DFT results

At the SCAN+rVV10 level, Heusler Co2MnSb (at 1.5 GPa) shows a mean density of states in a window of roughly ±0.2 eV centred on EF of 0.193 states/eV per atom, a mean magnitude of the group velocity on the Fermi surface of 8.276 10⁵ m/s, a spin polarization around the Fermi energy of 99.88 % and a max. atomic spin moment ms of 3.607 Bohr magnetons. According to PBEsol, ordered Hf0.5Zr0.5N (I41/amd) has a mean density of states in a window of roughly ±0.2 eV centred on EF of 0.300 states/eV per atom, a Hill shear modulus of 166.6 GPa, a polycrystalline Young's modulus (Hill) of 416.5 GPa, an elastic constant C11 of 620.3 GPa, an elastic constant C12 of 103.9 GPa and an elastic constant C13 of 110.5 GPa. At the PBEsol level, AgYAl4 (Immm) (on the lattice of MgYAl4) shows a mean density of states in a window of roughly ±0.2 eV centred on EF of 0.435 states/eV per atom, a polarization-averaged intraband plasma energy of 4.998 eV and a ρ × λ (directional average) of 13.76 10⁻¹⁶ Ω m². At the PBEsol+SOC level, AuPd3 (I4/mmm) shows a mean density of states in a window of roughly ±0.2 eV centred on EF of 1.565 states/eV per atom and a mean magnitude of the group velocity on the Fermi surface of 2.377 10⁵ m/s. At the r2SCAN+SOC level, HfCo3 (Pm-3m) shows a mean density of states in a window of roughly ±0.2 eV centred on EF of 0.981 states/eV per atom, a max. atomic spin moment ms of 1.176 Bohr magnetons and a max. abs. orbital moment on a single atom of 0.062 Bohr magnetons. According to vdW-DF-C09, K3ZnF6 (P-1) has a mean density of states in a window of roughly ±0.2 eV centred on EF of 1.052 states/eV per atom. According to r2SCAN, Ca2MgGa3 (R-3m) has a mean density of states in a window of roughly ±0.2 eV centred on EF of 0.423 states/eV per atom, a polarization-averaged intraband plasma energy of 6.208 eV, an in-plane Drude plasma frequency of 6.854 eV, an ωp ∥ c of 4.653 eV, a ρ × λ (directional average) of 11.80 10⁻¹⁶ Ω m² and a product of resistivity and electron mean free path in the ab plane of 10.35 10⁻¹⁶ Ω m². At the r2SCAN+D3(BJ) level, BaGa4 (I4/mmm) shows a mean density of states in a window of roughly ±0.2 eV centred on EF of 0.235 states/eV per atom.